Computed values

clean TiN(100), reaction [CH3O3S]* + Mo(CO)6 → [CH3O3S]Mo(CO)5* + CO at a full inhibitor layer of methanesulfonic acid (bound by MeSO3H → CH3SO3* + ½ H2; 5.6 per nm²), 10 Pa gas pressure, 1.78 nm² cell
functional: transition-state theory on rev-vdW-DF2//r2SCAN+rVV10
remark: not checked against measurements; with estimated vibrations
Arrhenius activation energy of the reaction from the adsorbed state at 250 °C: 1.46 eV
log10 of the forward rate constant from the adsorbed state (s⁻¹) at 250 °C: -3.4
log10(k_−1/s⁻¹) for the reverse step at 250 °C: 9.3
log10 of the reactive sticking probability at 250 °C: -18.2

bare Ru(0001), reaction HfCp(NMe2)3 → C11H22HfN3* + H* (by C-H scission; HfCp(NMe2)3 = (cyclopentadienyl)tris(dimethylamido)hafnium) at a full inhibitor layer of (dimethylamino)trimethylsilane (bound by SiMe3(NMe2) → SiC5H14N* + ½ H2; 1.9 per nm²), 1.57 nm² cell, gas at 10 Pa
functional: transition-state theory on r2SCAN+rVV10
remark: not checked against measurements; an unconfirmed saddle; the inhibitors move aside, over an unknown barrier; with estimated vibrations
Arrhenius activation energy of the reaction from the adsorbed state at 250 °C: 0.94 eV
log10 of the forward rate constant from the adsorbed state (s⁻¹) at 250 °C: -0.7

α-cristobalite SiO2(101) with 4.9 Si-H per nm², reaction Mo(CO)6 → Mo(CO)5* + CO, 1.63 nm² cell, gas at 10 Pa
functional: transition-state theory on optB88-vdW//r2SCAN+rVV10
remark: r2SCAN+rVV10 missed its lab check on sticking probabilities; a lower path may exist; the saddle may be that of another motion
Arrhenius activation energy of the reaction from the adsorbed state at 250 °C: 1.53 eV
log10 of the forward rate constant from the adsorbed state (s⁻¹) at 250 °C: -1.3
log10(k_−1/s⁻¹) for the reverse step at 250 °C: 8.3
log10 of the reactive sticking probability at 250 °C: -13.8

clean W(110), reaction [C4H9S]* + W(CO)6 → [C4H9S]W(CO)5* + CO at a full inhibitor layer of butanethiol (bound by BuSH → C4H9S* + ½ H2; 6.1 per nm²), less one molecule per cell,, 10 Pa gas pressure, 1.48 nm² cell
functional: transition-state theory on r2SCAN+rVV10
remark: not checked against measurements; from a constrained structure, not a true saddle; the reference layer relaxed to a lower form; the top may be a constrained point on the way into the layer; with estimated vibrations
Arrhenius activation energy of the reaction from the adsorbed state at 250 °C: 1.73 eV
log₁₀ of the Arrhenius prefactor for the surface reaction starting from the adsorbed state, in s⁻¹, at 250 °C: 9.1
log10 of the forward rate constant from the adsorbed state (s⁻¹) at 250 °C: -7.5
log10 of the reactive sticking probability at 250 °C: -19.8